Computed values

Task: estimate the r2SCAN result for an O atom (neighbours Zn at 1.88 Å (which has 4 O), In at 2.07 Å (4 O), In at 2.18 Å (5 O); 3.01 Å from the defect) at an O vacancy with one H 2.6 Å away (charge 0; as H on metal; the missing O was bonded to 4 In; the metals nearest to the vacant site are In at 2.1 Å, In at 2.2 Å, In at 2.6 Å, In at 2.7 Å and Ga at 3.6 Å) in amorphous InGaZnO4 of low density (5.53 g/cm³) (remark: not checked against measurements; a learned potential made the glass; this form is never the stable one in HSE06).
Answer: A_iso(¹⁷O) -27.4 MHz, principal value of A(¹⁷O) with the smallest magnitude -16.3 MHz, ¹⁷O hyperfine principal value (intermediate in magnitude) -16.7 MHz and oxygen-17 principal hyperfine parameter A of largest magnitude -49.1 MHz